Simulation summary

Q: What does r2SCAN+rVV10 give for HfPtS3Te (P3m1) (uniaxial strain ∥ [0001]: +1.5%) (remark: doubtful)?
A: The orientationally averaged effective hole mass (harmonic average) is 1.828 m_e.

Task: estimate the DFT (LDA) result for Pb2SeBr2 (R-3m).
Answer: orientationally averaged effective hole mass (harmonic average) 0.503 m_e

Q: What does AK13 give for Zn3STe2 (P3m1) (+1% [1-100] uniaxial strain, lateral dimensions fixed)?
A: The orientationally averaged effective hole mass (harmonic average) is 0.435 m_e.

Q: What does DFT-r2SCAN give for BaCO3 (Pmmn) (remark: doubtful)?
A: The orientationally averaged effective hole mass (harmonic average) is 2.173 m_e.

Q: What does DFT-PBEsol give for HfZrSi2C4 (P3m1)?
A: The orientationally averaged effective hole mass (harmonic average) is 0.990 m_e and the median optical excitation energy is 2.873 eV.

Task: estimate the rev-vdW-DF2 result for WMo3S2Te6 (Imm2) (remark: doubtful: two programs disagree under rev-vdW-DF2).
Answer: orientationally averaged effective hole mass (harmonic average) 1.658 m_e

Q: What does DFT-r2SCAN give for Li2InGaSe4 (I-42m)?
A: The orientationally averaged effective hole mass (harmonic average) is 0.470 m_e, the GH is 12.15 GPa, the Hill-averaged Young's modulus is 29.48 GPa, the Hill-averaged Poisson ratio is 0.213 and the polycrystalline longitudinal sound velocity is 2.777 km s⁻¹.

Task: estimate the DFT-r2SCAN result for YLuH2O2S2 (Pm) (+2.4% biaxial strain in the (001) plane).
Answer: orientationally averaged effective hole mass (harmonic average) 1.125 m_e, median optical excitation energy 7.159 eV, elastic strain energy 7.335 meV atom⁻¹ and direction-averaged in-plane stress σip (positive for tension) 3.360 GPa